Within DFT-r2SCAN, Ba2SrZn3 (space group P4/mmm) is found to have a real part of the relative permittivity at 633 nm of -5.9 and an Im(ε) at 633 nm of 12. Zr3Tc (space group Immm) was studied in DFT-r2SCAN, where its real part of the relative permittivity at 633 nm equals 5.2 and its Im(ε) at 633 nm equals 23. SrInGa2 (space group Pnma) was studied in DFT-r2SCAN, where its real part of the relative permittivity at 633 nm equals 4.3 and its Im(ε) at 633 nm equals 28. Pd3Te2 (space group Ibam) was studied in DFT-r2SCAN, where its real part of the relative permittivity at 633 nm equals -6.2 and its Im(ε) at 633 nm equals 14. Within DFT-r2SCAN, Ga2Sn (space group P6_3/mmc) is found to have a real part of the relative permittivity at 633 nm of -59 and an Im(ε) at 633 nm of 17. Pd3CuBe2 (space group P4/mmm) was studied in DFT-r2SCAN, where its real part of the relative permittivity at 633 nm equals -9.4 and its Im(ε) at 633 nm equals 18. Within r2SCAN+rVV10, Ta9NbSeS3 (space group P4mm) is found to have a real part of the relative permittivity at 633 nm of -0.62 and an Im(ε) at 633 nm of 22. Within DFT-r2SCAN, HfRh2Ir (space group P4/mmm) is found to have a real part of the relative permittivity at 633 nm of -7.1 and an Im(ε) at 633 nm of 24.